Computed values

Compound & Symmetry & Case & Functional & Result \\
\hline
rhombohedral Mg3Pt2In2 & R-3m & on the lattice of Mg3Ni2In2 & DFT-HSE06 & elastic tensor component C33 176.8 GPa; elastic tensor component C44 29.41 GPa; Poisson's ratio νH in the Hill approximation 0.368; isotropic aggregate VP 4.432 km/s; transverse acoustic velocity vT in polycrystalline form 2.027 km/s; Debye temperature from elastic wave velocities 261.6 K \\
monoclinic AgSnAs & C2 & - & OFR2 & heat of formation 0.09 eV/atom \\
tetragonal Li2CuCl3 & I4/mmm & - & MACE-MPA-0 (machine-learned potential) & heat of formation -1.38 eV/atom \\
orthorhombic Hg3ZnS2Se2 & Cmm2 & -3% uniaxial strain along [100] & DFT-PBEsol & E(ε) − E(0) 3.742 meV atom⁻¹; uniaxial stress (tension positive) -1.476 GPa \\
tetragonal CaMg2Au2 & I4/mmm & - & MACE-MPA-0 (machine-learned potential) & bulk elastic modulus 49 GPa \\
rhombohedral Zr2CoNiSi2 & R-3m & - & PBEsol+DMFT & calculated Eg 0.00 eV \\
CdP2 & Pna21 & at 1 GPa & DFT-PBEsol & hole effective mass mh* harmonically averaged over directions 0.532 mₑ \\
cubic NiZnAs & F-43m & - & PET-OMat-S (machine-learned potential) & atomic volume 15.3 Å³ per atom \\